Relaxed structures from a DFT study of atomic N adsorbed on Al/Ru-terminated RuAl(110)

They can include metastable forms and reference structures, such as a clean host or a free molecule. Learned potentials proposed many of the starting structures, and made any amorphous part.

A slab (Al32NRu32), relaxed in rev-vdW-DF2 with the first 32 atoms held:
65
Lattice="10.3674 0 0 -3.4558 9.7744 0 0 0 20" pbc="T T F"
Ru 0.864 1.222 6
Al 3.456 1.222 6
Ru 6.048 1.222 6
Al 8.639 1.222 6
Al 0 3.665 6
Ru 2.592 3.665 6
Al 5.184 3.665 6
Ru 7.776 3.665 6
Ru -0.864 6.109 6
Al 1.728 6.109 6
Ru 4.32 6.109 6
Al 6.912 6.109 6
Al -1.728 8.553 6
Ru 0.864 8.553 6
Al 3.456 8.553 6
Ru 6.048 8.553 6
Al 0 0 8.116
Ru 2.592 0 8.116
Al 5.184 0 8.116
Ru 7.776 0 8.116
Ru -0.864 2.444 8.116
Al 1.728 2.444 8.116
Ru 4.32 2.444 8.116
Al 6.912 2.444 8.116
Al -1.728 4.887 8.116
Ru 0.864 4.887 8.116
Al 3.456 4.887 8.116
Ru 6.048 4.887 8.116
Ru -2.592 7.331 8.116
Al 0 7.331 8.116
Ru 2.592 7.331 8.116
Al 5.184 7.331 8.116
Ru 0.841 1.229 10.229
Al 3.451 1.219 10.205
Ru 6.061 1.212 10.242
Al 8.634 1.223 10.19
Al 0.018 3.694 10.184
Ru 2.596 3.662 10.204
Al 5.183 3.665 10.217
Ru 7.789 3.654 10.241
Ru -0.867 6.114 10.199
Al 1.729 6.107 10.234
Ru 4.323 6.104 10.204
Al 6.911 6.113 10.206
Al -1.725 8.55 10.217
Al 3.434 8.524 10.185
Ru 0.857 8.552 10.199
Ru 6.033 8.57 10.229
Ru 2.622 0.005 12.31
Ru 4.258 2.446 12.303
Al -1.732 4.902 12.315
Ru 0.834 4.86 12.314
Al 3.427 4.905 12.344
Ru 6.025 4.945 12.304
Al 0.008 7.323 12.341
Ru 7.781 7.303 12.31
Ru 2.607 7.368 12.315
Al -3.352 9.7 12.305
Al 1.711 9.769 12.315
Ru 7.809 0.039 12.372
Al 1.71 2.437 12.356
Ru 9.477 2.4 12.369
Al 6.763 2.547 12.371
Al 5.182 7.347 12.355
N 8.193 1.538 13.396

A slab (Al32NRu32), relaxed in rev-vdW-DF2 with the first 32 atoms held:
65
Lattice="10.3674 0 0 -3.4558 9.7744 0 0 0 20" pbc="T T F"
Ru 0.864 1.222 6
Al 3.456 1.222 6
Ru 6.048 1.222 6
Al 8.639 1.222 6
Al 0 3.665 6
Ru 2.592 3.665 6
Al 5.184 3.665 6
Ru 7.776 3.665 6
Ru -0.864 6.109 6
Al 1.728 6.109 6
Ru 4.32 6.109 6
Al 6.912 6.109 6
Al -1.728 8.553 6
Ru 0.864 8.553 6
Al 3.456 8.553 6
Ru 6.048 8.553 6
Al 0 0 8.116
Ru 2.592 0 8.116
Al 5.184 0 8.116
Ru 7.776 0 8.116
Ru -0.864 2.444 8.116
Al 1.728 2.444 8.116
Ru 4.32 2.444 8.116
Al 6.912 2.444 8.116
Al -1.728 4.887 8.116
Ru 0.864 4.887 8.116
Al 3.456 4.887 8.116
Ru 6.048 4.887 8.116
Ru -2.592 7.331 8.116
Al 0 7.331 8.116
Ru 2.592 7.331 8.116
Al 5.184 7.331 8.116
Al 3.466 1.242 10.213
Ru 6.048 1.222 10.214
Al 8.63 1.201 10.213
Al 0.016 3.682 10.213
Ru 2.606 3.685 10.203
Al 5.199 3.674 10.203
Ru 7.788 3.656 10.205
Ru -0.864 6.109 10.214
Al 1.731 6.126 10.204
Ru 4.32 6.109 10.194
Al 6.908 6.091 10.204
Al -1.743 8.536 10.213
Al 3.44 8.544 10.203
Ru 6.034 8.533 10.203
Ru 0.851 8.562 10.205
Ru 0.864 1.222 10.273
Ru 2.524 0.047 12.288
Al 5.107 0.007 12.334
Ru -0.797 2.396 12.288
Al 6.987 2.437 12.334
Ru 4.409 2.483 12.3
Al -1.698 4.819 12.334
Al 3.493 4.942 12.337
Ru 6.064 4.875 12.319
Ru 0.87 4.984 12.3
Ru 7.769 7.234 12.3
Ru 2.575 7.343 12.319
Al 5.146 7.277 12.337
Al -0.031 7.4 12.334
Ru 4.23 9.735 12.3
Al 1.934 2.736 12.442
Al 6.705 9.483 12.442
N 0.864 1.222 12.553
